Computed values

compound  system  theory  remark  Hf 4f7/2 BE shift from the substrate signal [eV]  initial-state term of ΔEB(Hf 4f7/2) relative to the substrate line [eV]  final-state relaxation term in BE(Hf 4f7/2) − BE(substrate Hf 4f7/2) [eV]
hydroxylated monoclinic HfO2 (-111) facet with 2.3 terminal OH and 2.3 μ-OH groups per nm²  Hf atom (in C6H18HfN3O3; bonded to 3 N and O, and to 2 O of the surface) of the adsorbed product of the step O-Hf(NMe2)3* + O3 → O-Hf(NMe2)2(NMeCH2-OOOH)* (earlier: Hf(NMe2)4 binds at O-H and loses NMe2 as HNMe2), adsorbed at an areal density of 0.76/nm²  r2SCAN ΔSCF on r2SCAN+rVV10 geometries  its lab check passed, but had no case like this; the product may have lower forms; less sure for a transition metal in a compound  -0.71  -0.73  0.02